DFT results

* amorphous 1:3:2 indium-gallium-zinc oxide, In atom (neighbours O at 2.10, 2.11, 2.11, 2.15 and 2.21 Å; nearest metal Ga at 3.04 Å; 4.73 Å from the defect) at an O vacancy holding one H (charge 0; as H on metal; the missing O was bonded to 1 In and 2 Ga; nearest metals Ga at 1.7 Å, In at 2.2 Å, Ga at 2.8 Å, Ga at 2.8 Å and Ga at 3.3 Å): HSE06 on r2SCAN geometries (remark: a learned potential made the glass; this form is never the stable one in HSE06) net s spin on the atom (in its PAW sphere) 0.002 electrons, net p spin on the atom (in its PAW sphere) 0.000 electrons, net d spin on the atom (in its PAW sphere) 0.000 electrons
* a-Ga-Zn-O (cation ratio Ga:Zn = 2:1), O atom (neighbours Ga at 1.98 Å (which has 4 O), Zn at 2.03 Å (4 O), Zn at 2.09 Å (4 O), Zn at 2.09 Å (4 O); 2.44 Å from the defect) at an O vacancy holding two H (charge +1; as H2; the missing O was bonded to 2 Ga and 2 Zn; nearest metals Ga at 2.2 Å, Ga at 2.3 Å, Zn at 2.3 Å, Zn at 2.4 Å and Zn at 3.4 Å): LAK on r2SCAN geometries (remark: a learned potential made the glass; this form is never the stable one in HSE06) net s spin on the atom (in its PAW sphere) 0.006 electrons, net p spin on the atom (in its PAW sphere) 0.046 electrons
* amorphous InGaZnO4 of low density (4.75 g/cm³), In atom (neighbours O at 2.13, 2.15, 2.15, 2.24, 2.29 and 2.50 Å; nearest metal Ga at 3.09 Å; 2.07 Å from the defect) at an O vacancy (charge +1; the missing O was bonded to 1 In, 1 Ga and 2 Zn; nearest metals Ga at 2.0 Å, In at 2.1 Å, Zn at 2.7 Å, Zn at 2.8 Å and In at 3.3 Å): r2SCAN (remark: a learned potential made the glass; this form is never the stable one in HSE06) net s spin on the atom (in its PAW sphere) 0.004 electrons, net p spin on the atom (in its PAW sphere) 0.001 electrons, net d spin on the atom (in its PAW sphere) 0.001 electrons
* amorphous In-Ga-Zn oxide (In:Ga:Zn = 1:4:1), Ga atom (neighbours O at 1.87, 1.88, 2.00 and 2.17 Å; H at 1.68 Å; nearest metal Ga at 2.94 Å; 1.68 Å from the defect) at an O vacancy holding one H (charge 0; as H on metal; the missing O was bonded to 1 In, 1 Ga and 1 Zn; nearest metals In at 1.9 Å, Ga at 1.9 Å, Zn at 2.3 Å, Ga at 3.5 Å and Ga at 3.7 Å): r2SCAN (remark: a learned potential made the glass; it may ionize in a larger cell; this form is never the stable one in HSE06) net s spin on the atom (in its PAW sphere) 0.021 electrons, net p spin on the atom (in its PAW sphere) 0.025 electrons, net d spin on the atom (in its PAW sphere) 0.004 electrons
* amorphous In-Ga-Zn oxide (In:Ga:Zn = 5:1:6), O atom (neighbours Zn at 1.88 Å (which has 3 O), In at 2.04 Å (3 O), In at 2.15 Å (6 O); 2.84 Å from the defect) at an O vacancy holding one H (charge 0; as H on metal; the missing O was bonded to 1 In, 1 Ga and 1 Zn; nearest metals Ga at 2.0 Å, In at 2.1 Å, Zn at 2.5 Å, Zn at 3.3 Å and Zn at 3.7 Å): HSE06 on r2SCAN geometries (remark: a learned potential made the glass; it may ionize in a larger cell; this form is never the stable one in HSE06) net s spin on the atom (in its PAW sphere) 0.003 electrons, net p spin on the atom (in its PAW sphere) 0.055 electrons
* a-In-Ga-O (cation ratio In:Ga = 1:5), Ga atom (neighbours O at 1.82, 1.90, 1.95 and 1.99 Å; nearest metal Ga at 2.90 Å; 2.13 Å from the defect) at an O vacancy holding one H (charge 0; as H on metal; the missing O was bonded to 3 Ga; nearest metals Ga at 1.8 Å, Ga at 2.1 Å, Ga at 2.1 Å, In at 3.2 Å and Ga at 3.4 Å): r2SCAN (remark: a learned potential made the glass; it may ionize in a larger cell; this form is never the stable one in HSE06) net s spin on the atom (in its PAW sphere) 0.027 electrons, net p spin on the atom (in its PAW sphere) 0.024 electrons, net d spin on the atom (in its PAW sphere) 0.009 electrons
* amorphous 2:3:1 indium-gallium-zinc oxide, In atom (neighbours O at 2.13, 2.13, 2.15, 2.15, 2.24 and 2.44 Å; nearest metal Zn at 3.02 Å; 4.35 Å from the defect) at an O vacancy holding one H (charge 0; as H on metal; the missing O was bonded to 1 In, 1 Ga and 1 Zn; nearest metals Ga at 1.9 Å, Zn at 2.0 Å, In at 2.1 Å, In at 3.2 Å and In at 3.2 Å): LAK on r2SCAN geometries (remark: a learned potential made the glass; it may ionize in a larger cell; this form is never the stable one in HSE06) net s spin on the atom (in its PAW sphere) 0.005 electrons, net p spin on the atom (in its PAW sphere) 0.000 electrons, net d spin on the atom (in its PAW sphere) 0.001 electrons
* a-Ga-Zn-O (cation ratio Ga:Zn = 1:1), Ga atom (neighbours O at 1.80, 1.84, 1.87 and 1.91 Å; nearest metal Zn at 3.09 Å; 4.81 Å from the defect) at an O vacancy holding one H (charge 0; as H on metal; the missing O was bonded to 3 Ga; nearest metals Ga at 1.6 Å, Ga at 2.0 Å, Ga at 2.1 Å, Zn at 3.2 Å and Zn at 3.3 Å): HSE06 on r2SCAN geometries (remark: a learned potential made the glass; it may ionize in a larger cell; this form is never the stable one in HSE06) net s spin on the atom (in its PAW sphere) 0.002 electrons, net p spin on the atom (in its PAW sphere) 0.002 electrons, net d spin on the atom (in its PAW sphere) 0.001 electrons